Q: What does r2SCAN meta-GGA give for Mg2OSc6 [Fm-3m] (ε_biax = -4.5% in the (110) plane, all other strains zero)?
A: The avg. NN distance rNN is 2.379 Å, the shortest Mg–neighbor distance in the first coordination shell is 3.071 Å and the first-shell Mg bond distance (max.) is 3.216 Å.